Simulation summary

Ba2HfTe4 in No. 11, vanadium dopant on a Hf site, 1/4 substitution by r2SCAN+SOC => theoretical width of the largest electronic gap close to E_F 0.351 eV, theoretical E_LUMO − E_HOMO 0.333 eV
cubic HfV2O7 in No. 205 by DD-RSH-CAM => theoretical width of the largest electronic gap close to E_F 5.874 eV, theoretical E_LUMO − E_HOMO 5.874 eV
ordered Ga0.625Al0.375P0.125As0.875 in No. 1, Se dopant on an As site (Se_{As}) (site 6 of 7), 1/14 substitution by HSE06 => theoretical width of the largest electronic gap close to E_F 1.742 eV, theoretical E_LUMO − E_HOMO 0.000 eV
In3PAsSb in No. 115, Mg dopant on an In site (Mg_{In}) (next to 2 As and 2 P), 1/12 substitution by HSE06 => theoretical width of the largest electronic gap close to E_F 0.317 eV, theoretical E_LUMO − E_HOMO 0.000 eV
wurtzite-stannite Ag2HgSnSe4 by SCAN0 (remark: doubtful) => theoretical width of the largest electronic gap close to E_F 1.036 eV, theoretical E_LUMO − E_HOMO 1.036 eV
Ca3GeN3 in No. 148, P dopant on a N site (P_{N}), 1/12 substitution by PBEsol => theoretical width of the largest electronic gap close to E_F 0.618 eV, theoretical E_LUMO − E_HOMO 0.618 eV
MgZn3SeTe3 in Cm by r²SCAN => theoretical width of the largest electronic gap close to E_F 1.519 eV, theoretical E_LUMO − E_HOMO 1.519 eV
ordered In0.75Al0.25N in No. 7, neutral N monovacancy (V_{N}) (site 2 of 4), cell size N_atoms = 32 by HSE06 => theoretical width of the largest electronic gap close to E_F 2.165 eV, theoretical E_LUMO − E_HOMO 0.000 eV
NaBiZr2O6 in No. 12, neutral Zr monovacancy (V_{Zr}), cell size N_atoms = 30 by HSE06 => theoretical width of the largest electronic gap close to E_F 2.574 eV, theoretical E_LUMO − E_HOMO 2.574 eV
Zn4AuP7 in No. 1, close dopant pair by HSE06 => theoretical width of the largest electronic gap close to E_F 0.911 eV, theoretical E_LUMO − E_HOMO 0.911 eV
chalcopyrite CuAlSe2 in No. 122, Hg dopant on an Al site (Hg_{Al}), 1/8 substitution by r²SCAN => theoretical width of the largest electronic gap close to E_F 1.322 eV, theoretical E_LUMO − E_HOMO 0.000 eV [lab value: undoped CuAlSe2 (I-42d): band gap 2.6 eV]
Ba3InSe4Cl in I4/mcm, neutral In interstitial, 36-atom cell by r²SCAN (remark: doubtful: a missing or small moment may come from starting with too little spin, or none) => theoretical width of the largest electronic gap close to E_F 1.192 eV, theoretical E_LUMO − E_HOMO 0.000 eV
CaGeO3 perovskite in No. 62, Ni dopant on a Ge site (Ni_{Ge}), 1/8 substitution by HSE06 => theoretical width of the largest electronic gap close to E_F 2.702 eV, theoretical E_LUMO − E_HOMO 2.702 eV
BaCdOSe in P63mc, Al substituting for Cd, 1 in 8 by HSE06 (remark: doubtful: the k-mesh, or the interpolation on it, may be too coarse) => theoretical width of the largest electronic gap close to E_F 1.981 eV
ordered Hg0.75Zn0.25S in No. 215 by GW (G0W0 from HSE06) => theoretical width of the largest electronic gap close to E_F 0.874 eV, theoretical E_LUMO − E_HOMO 0.874 eV
akimotoite (MgSiO3) in R-3, Ir substituting for Mg, 1 in 14 by HSE06 (remark: doubtful) => theoretical width of the largest electronic gap close to E_F 1.955 eV [lab value: undoped MgSiO3 (enstatite, Pbca): band gap 8.8 eV (300 K, normal-incidence specular reflectance)]
CsCl2 in I4/mmm by B1WC => theoretical width of the largest electronic gap close to E_F 3.475 eV, theoretical E_LUMO − E_HOMO 3.475 eV
HfVF6 in No. 225, Nb dopant on a vanadium site (Nb_{V}), 1/4 substitution by r2SCAN+rVV10 => theoretical width of the largest electronic gap close to E_F 1.333 eV, theoretical E_LUMO − E_HOMO 1.333 eV
ordered GaTe0.125Se0.5S0.375 in No. 156, neutral Ga antisite on the Se site (Ga_{Se}) (site 2 of 4), cell size N_atoms = 48 by mBEEF (remark: doubtful: the moment doesn't fit the electron count, so bands are partly filled on this k-mesh) => theoretical width of the largest electronic gap close to E_F 0.482 eV, theoretical E_LUMO − E_HOMO 0.000 eV
SrBi2Al2O7 in No. 155 by DD-r2SCANH => theoretical width of the largest electronic gap close to E_F 6.000 eV, theoretical E_LUMO − E_HOMO 6.000 eV
BaPdS2 in No. 63, O dopant on a S site (O_{S}), 1/16 substitution by r²SCAN => theoretical width of the largest electronic gap close to E_F 0.527 eV, theoretical E_LUMO − E_HOMO 0.527 eV
ScSbO4 in No. 15 by AM05 => theoretical width of the largest electronic gap close to E_F 2.511 eV, theoretical E_LUMO − E_HOMO 2.511 eV
TaPO5 in No. 129, As dopant on a P site (As_{P}), 1/8 substitution by DD-r2SCANH => theoretical width of the largest electronic gap close to E_F 6.671 eV, theoretical E_LUMO − E_HOMO 6.671 eV
BeCdSe2 in No. 115, neutral F interstitial (F_{i}), cell size N_atoms = 32 by r2SCAN+rVV10 => theoretical width of the largest electronic gap close to E_F 2.073 eV, theoretical E_LUMO − E_HOMO 0.000 eV